Calculated properties

1. orthorhombic Ta$_6$W$_5$Ga in Immm, #71: DFT-r2SCAN average Bader charge of Ta 0.72 e, average Bader charge of W -0.75 e, average Bader charge of Ga -0.54 e
2. KAmO4 in C2/c: DFT-r2SCAN O 2p electron count per atom (filled states) 4.4, occupied O 2p band center relative to the valence band maximum -2.66 eV
3. orthorhombic LaY$_2$Pt in Pnma, #62: DFT-r2SCAN La 5d electron count per atom (filled states) 2.4, La 5d-band center vs. E$_F$ (occupied states) -1.56 eV, La 4f electron count per atom (filled states) 0.1, La 4f-band center vs. E$_F$ (occupied states) -1.81 eV, Y 4d electron count per atom (filled states) 1.9, Y 4d-band center vs. E$_F$ (occupied states) -1.55 eV
4. Pb8O5(PO4)2 in C2/m: r2SCAN+rVV10 m*$_e$ (∥ layers) 0.40 mₑ, electron effective mass m$_n$* (density of states) 0.37 mₑ, effective density of states in the conduction band at 300 K 5.6e+18 per cm³, ΔE to next CB 0.51 eV, hole effective mass m$_h$* 3.4 mₑ, hole effective mass parallel to the layers 2.3 mₑ
5. cubic VCrRuGa in F-43m, #216: DFT-r2SCAN reflectance at 450 nm 53 %, reflectance at 550 nm 51 %, reflectance at 633 nm 51 %, reflectance at 650 nm 50 %
6. orthorhombic MgCdPtO$_4$ in Imma, #74: r2SCAN shifted to the HSE06 gap refractive index extrapolated to infinite wavelength 2.17, high-frequency relative permittivity 4.73, real part of the complex refractive index at 589 nm 2.26, long-wavelength birefringence 0.200, refractive-index anisotropy at 589 nm 0.220, lowest photon energy with direct absorption coefficient α$_{dir}$ ≥ 1 μm⁻¹ 3.38 eV
7. VWMn4 in F-43m: DFT-r2SCAN bulk modulus B$_0$ 141 GPa
8. Ba2Ni2Sn2N in C2/m: DFT-r2SCAN ρλ along the worst axis 63.3 ×10⁻¹⁶ Ω m²